DFT results

crystal	system	method	remark	result
clean Si(001)-2×1, with its top layer of P	neutral Pb atom on Si's site, 2.36 nm² cell	r2SCAN+rVV10	includes a rearrangement of the surface	mean length of the Pb atom's bonds to the host (in the third atomic layer (under a dimer row)) 2.54 Å
H-covered Si(111)	neutral Pb atom on Si's site, 1.15 nm² cell	r2SCAN+rVV10	-	mean length of the Pb atom's bonds to the host (in the top atomic layer) 2.58 Å; mean length of the Pb atom's bonds to the host (in the second atomic layer) 2.58 Å; mean length of the Pb atom's bonds to the host (in the third atomic layer) 2.59 Å; mean length of the Pb atom's bonds to the host (in the fourth atomic layer) 2.57 Å; mean length of the Pb atom's bonds to the host (in the eighth atomic layer) 2.56 Å